According to MS1, FeCo2NiPd (P-1) (P-1 ordering, 80% unlike pairs) (remark: doubtful: it includes the strain energy of another functional's geometry) has a formation energy from the elements of -0.05 eV per atom.
According to SevenNet-0 (machine-learned potential), Ag2TiTe3 (Cmc21) has a formation energy from the elements of -0.27 eV per atom.
At the hybrid DFT (HSE06) level, HfZr3Co4Ni4In4 (P-43m) (remark: doubtful: it includes the strain energy of another functional's geometry) shows a formation energy from the elements of -0.54 eV per atom.
According to PET-OMat-S (machine-learned potential), RbLiIrCl6 (P-31m) has a formation energy from the elements of -1.11 eV per atom.